At the DFT (PBEsol) level, Sc₂InAl₂N₅ (space group R3m, No. 160) shows an electron effective mass of 0.46 m_e.